{"formula": "NaBaNb2O6", "sg": "#123", "xc": "r2SCAN", "least plasma energy over polarisations [eV]": 3.69, "ratio of the second-greatest to the greatest of the three principal plasma energies": 0.97, "share of sunlight that a flat surface absorbs [%]": 53, "transmittance of daylight through a film 10 nm thick [%]": 98, "plasmonic quality −ε1/ε2 at 633 nm": 0.00, "reflectance at 633 nm [%]": 0.00}
{"formula": "La2Te", "sg": "#166", "case": "wavelength: 633, thickness: 10", "xc": "PBEsol", "least plasma energy over polarisations [eV]": 1.94, "ratio of the second-greatest to the greatest of the three principal plasma energies": 1, "reflectance at 633 nm [%]": 41, "plasmonic quality −ε1/ε2 at 633 nm": 0.19, "lightness L*": 64, "redness a*": 10}
{"formula": "Cs3In2Sb2", "sg": "Immm", "xc": "r²SCAN+rVV10", "least plasma energy over polarisations [eV]": 0.14, "ratio of the second-greatest to the greatest of the three principal plasma energies": 0.70, "share of sunlight that a flat surface absorbs [%]": 71, "transmittance of daylight through a film 10 nm thick [%]": 48, "plasmonic quality −ε1/ε2 at 633 nm": 0.00, "reflectance at 633 nm [%]": 29}
{"formula": "MgZr4N5", "sg": "I4/m", "xc": "r2SCAN", "least plasma energy over polarisations [eV]": 4.96, "ratio of the second-greatest to the greatest of the three principal plasma energies": 0.68, "share of sunlight that a flat surface absorbs [%]": 34, "transmittance of daylight through a film 10 nm thick [%]": 68, "plasmonic quality −ε1/ε2 at 633 nm": 1.91, "reflectance at 633 nm [%]": 78}
{"formula": "ScTiN2", "sg": "#166", "xc": "r2SCAN", "least plasma energy over polarisations [eV]": 5.61, "ratio of the second-greatest to the greatest of the three principal plasma energies": 1, "share of sunlight that a flat surface absorbs [%]": 46, "transmittance of daylight through a film 10 nm thick [%]": 70, "plasmonic quality −ε1/ε2 at 633 nm": 0.10, "reflectance at 633 nm [%]": 25}
{"formula": "YScZn", "sg": "#129", "case": "wavelength: 633, thickness: 10", "xc": "PBEsol", "least plasma energy over polarisations [eV]": 1.61, "ratio of the second-greatest to the greatest of the three principal plasma energies": 1, "reflectance at 633 nm [%]": 58, "plasmonic quality −ε1/ε2 at 633 nm": 0.32, "lightness L*": 78, "redness a*": 5}
{"formula": "NP-LaPdSn", "case": "wavelength: 800, thickness: 10", "xc": "PBEsol", "least plasma energy over polarisations [eV]": 2.63, "ratio of the second-greatest to the greatest of the three principal plasma energies": 0.93, "reflectance at 800 nm [%]": 49, "plasmonic quality −ε1/ε2 at 800 nm": 0.00, "lightness L*": 76, "redness a*": -2}
{"formula": "BaSrZrNbO6", "sg": "#216", "xc": "r2SCAN", "least plasma energy over polarisations [eV]": 3.48, "ratio of the second-greatest to the greatest of the three principal plasma energies": 1, "share of sunlight that a flat surface absorbs [%]": 59, "transmittance of daylight through a film 10 nm thick [%]": 94, "plasmonic quality −ε1/ε2 at 633 nm": 0.00, "reflectance at 633 nm [%]": 1}
{"formula": "Y3GaO", "sg": "#62", "case": "wavelength: 555, thickness: 200", "xc": "r2SCAN", "least plasma energy over polarisations [eV]": 1.01, "ratio of the second-greatest to the greatest of the three principal plasma energies": 0.60, "reflectance at 555 nm [%]": 46, "plasmonic quality −ε1/ε2 at 555 nm": 0.00, "lightness L*": 73.2, "redness a*": 0.00}
{"formula": "TaSe5", "sg": "#63", "xc": "r²SCAN+D4", "least plasma energy over polarisations [eV]": 0.61, "ratio of the second-greatest to the greatest of the three principal plasma energies": 0.86, "share of sunlight that a flat surface absorbs [%]": 56, "plasmonic quality −ε1/ε2 at 633 nm": 0.00, "reflectance at 633 nm [%]": 43, "contrast of the reflectance between polarisations at 633 nm [points]": 32}
{"formula": "YHf2N3", "sg": "#164", "xc": "r2SCAN", "least plasma energy over polarisations [eV]": 6.81, "ratio of the second-greatest to the greatest of the three principal plasma energies": 1, "share of sunlight that a flat surface absorbs [%]": 17, "transmittance of daylight through a film 10 nm thick [%]": 79, "plasmonic quality −ε1/ε2 at 633 nm": 6.93, "reflectance at 633 nm [%]": 92}
{"formula": "Sr3Ge2N2", "sg": "P21/m", "xc": "r2SCAN", "least plasma energy over polarisations [eV]": 0.49, "ratio of the second-greatest to the greatest of the three principal plasma energies": 0.16, "share of sunlight that a flat surface absorbs [%]": 69, "transmittance of daylight through a film 10 nm thick [%]": 51, "plasmonic quality −ε1/ε2 at 633 nm": 0.00, "reflectance at 633 nm [%]": 26}
{"formula": "Ru3Ge7", "sg": "#229", "case": "wavelength: 555, thickness: 200", "xc": "PBEsol", "least plasma energy over polarisations [eV]": 3.00, "ratio of the second-greatest to the greatest of the three principal plasma energies": 1, "reflectance at 555 nm [%]": 43, "plasmonic quality −ε1/ε2 at 555 nm": 0.00, "lightness L*": 71.4, "redness a*": 0.00}
{"formula": "YHfNi", "sg": "#63", "case": "wavelength: 633, thickness: 10", "xc": "r²SCAN+rVV10", "least plasma energy over polarisations [eV]": 1.24, "ratio of the second-greatest to the greatest of the three principal plasma energies": 0.90, "reflectance at 633 nm [%]": 50, "plasmonic quality −ε1/ε2 at 633 nm": 0.00, "lightness L*": 76, "redness a*": -1}
{"formula": "perovskite SrVO3", "xc": "r2SCAN", "least plasma energy over polarisations [eV]": 3.26, "ratio of the second-greatest to the greatest of the three principal plasma energies": 1, "share of sunlight that a flat surface absorbs [%]": 67, "transmittance of daylight through a film 10 nm thick [%]": 92, "plasmonic quality −ε1/ε2 at 633 nm": 0.00, "reflectance at 633 nm [%]": 10}
{"formula": "ZrNb3C4", "sg": "#166", "case": "wavelength: 633, thickness: 10", "xc": "r2SCAN", "least plasma energy over polarisations [eV]": 5.34, "ratio of the second-greatest to the greatest of the three principal plasma energies": 1, "reflectance at 633 nm [%]": 43, "plasmonic quality −ε1/ε2 at 633 nm": 0.10, "lightness L*": 66, "redness a*": 7}
{"formula": "Ba2PtGa", "sg": "#160", "xc": "r2SCAN", "least plasma energy over polarisations [eV]": 2.49, "ratio of the second-greatest to the greatest of the three principal plasma energies": 1, "share of sunlight that a flat surface absorbs [%]": 44, "transmittance of daylight through a film 10 nm thick [%]": 49, "plasmonic quality −ε1/ε2 at 633 nm": 0.69, "reflectance at 633 nm [%]": 55}
{"formula": "Ba6Ti7Ta9O42", "sg": "#143", "case": "wavelength: 633, thickness: 10", "xc": "r2SCAN", "least plasma energy over polarisations [eV]": 0.88, "ratio of the second-greatest to the greatest of the three principal plasma energies": 0.69, "width of the clear window above the lowest plasmon [eV]": 3.27, "reflectance at 633 nm [%]": 15, "plasmonic quality −ε1/ε2 at 633 nm": 0.00, "lightness L*": 46}
{"formula": "Y3GaN", "sg": "#221", "xc": "r2SCAN", "least plasma energy over polarisations [eV]": 3.25, "ratio of the second-greatest to the greatest of the three principal plasma energies": 1, "share of sunlight that a flat surface absorbs [%]": 51, "transmittance of daylight through a film 10 nm thick [%]": 23, "plasmonic quality −ε1/ε2 at 633 nm": 0.00, "reflectance at 633 nm [%]": 59}
{"formula": "BaMgBi2", "sg": "#139", "xc": "r²SCAN+rVV10", "least plasma energy over polarisations [eV]": 0.24, "ratio of the second-greatest to the greatest of the three principal plasma energies": 1, "share of sunlight that a flat surface absorbs [%]": 54, "transmittance of daylight through a film 10 nm thick [%]": 52.7}
{"formula": "Bi6TaO12", "sg": "R-3", "xc": "r²SCAN+rVV10", "least plasma energy over polarisations [eV]": 0.88, "ratio of the second-greatest to the greatest of the three principal plasma energies": 1, "share of sunlight that a flat surface absorbs [%]": 82, "transmittance of daylight through a film 10 nm thick [%]": 88, "plasmonic quality −ε1/ε2 at 1064 nm": 0.00, "reflectance at 1064 nm [%]": 13}
{"formula": "Ca2InN", "sg": "#63", "case": "wavelength: 633, thickness: 10", "xc": "PBEsol", "least plasma energy over polarisations [eV]": 0.57, "ratio of the second-greatest to the greatest of the three principal plasma energies": 0.69, "reflectance at 633 nm [%]": 47, "plasmonic quality −ε1/ε2 at 633 nm": 0.00, "lightness L*": 72, "redness a*": 1}
{"formula": "InZr2Te4", "sg": "#12", "xc": "r2SCAN", "least plasma energy over polarisations [eV]": 1.30, "ratio of the second-greatest to the greatest of the three principal plasma energies": 0.89, "share of sunlight that a flat surface absorbs [%]": 64, "transmittance of daylight through a film 200 nm thick [%]": 1, "plasmonic quality −ε1/ε2 at 555 nm": 0.00, "reflectance at 555 nm [%]": 26}
{"formula": "AlB2-type yttrium diboride", "xc": "r2SCAN", "least plasma energy over polarisations [eV]": 4.80, "ratio of the second-greatest to the greatest of the three principal plasma energies": 1, "share of sunlight that a flat surface absorbs [%]": 54, "transmittance of daylight through a film 10 nm thick [%]": 48, "plasmonic quality −ε1/ε2 at 633 nm": 0.00, "reflectance at 633 nm [%]": 36}
{"formula": "B1 tantalum monocarbide", "case": "wavelength: 633, thickness: 10", "xc": "r2SCAN", "least plasma energy over polarisations [eV]": 8.44, "ratio of the second-greatest to the greatest of the three principal plasma energies": 1, "reflectance at 633 nm [%]": 68, "plasmonic quality −ε1/ε2 at 633 nm": 1.04, "lightness L*": 82, "redness a*": -2}
{"formula": "In3Te2Se2", "sg": "C2/m", "case": "wavelength: 633, thickness: 10", "xc": "r²SCAN+rVV10", "least plasma energy over polarisations [eV]": 2.53, "ratio of the second-greatest to the greatest of the three principal plasma energies": 0.97, "reflectance at 633 nm [%]": 33, "plasmonic quality −ε1/ε2 at 633 nm": 0.00, "lightness L*": 64, "redness a*": 3}
{"formula": "orthorhombic cupric sulfide", "sg": "#63", "xc": "r²SCAN+rVV10", "least plasma energy over polarisations [eV]": 1.38, "ratio of the second-greatest to the greatest of the three principal plasma energies": 0.99, "share of sunlight that a flat surface absorbs [%]": 60, "transmittance of daylight through a film 10 nm thick [%]": 69, "plasmonic quality −ε1/ε2 at 633 nm": 0.00, "reflectance at 633 nm [%]": 13}
{"formula": "Sc11Se12", "sg": "#65", "xc": "r2SCAN", "least plasma energy over polarisations [eV]": 3.80, "ratio of the second-greatest to the greatest of the three principal plasma energies": 0.93, "share of sunlight that a flat surface absorbs [%]": 46, "transmittance of daylight through a film 10 nm thick [%]": 86, "plasmonic quality −ε1/ε2 at 633 nm": 0.63, "reflectance at 633 nm [%]": 39}
{"formula": "Zr5In4", "sg": "P63/mcm", "case": "wavelength: 1550, thickness: 10", "xc": "PBEsol", "least plasma energy over polarisations [eV]": 1.88, "ratio of the second-greatest to the greatest of the three principal plasma energies": 0.49, "reflectance at 1550 nm [%]": 67, "plasmonic quality −ε1/ε2 at 1550 nm": 0.23, "lightness L*": 75, "redness a*": 3}
{"formula": "Co2CuGe2", "sg": "#62", "case": "wavelength: 633, thickness: 10", "xc": "r2SCAN", "least plasma energy over polarisations [eV]": 2.11, "ratio of the second-greatest to the greatest of the three principal plasma energies": 0.55, "reflectance at 633 nm [%]": 53, "plasmonic quality −ε1/ε2 at 633 nm": 0.04, "lightness L*": 75, "redness a*": 2}
{"formula": "Ba2InO4", "sg": "#139", "xc": "r²SCAN+rVV10", "least plasma energy over polarisations [eV]": 0.89, "ratio of the second-greatest to the greatest of the three principal plasma energies": 1, "share of sunlight that a flat surface absorbs [%]": 74, "transmittance of daylight through a film 200 nm thick [%]": 13, "plasmonic quality −ε1/ε2 at 555 nm": 0.00, "reflectance at 555 nm [%]": 9}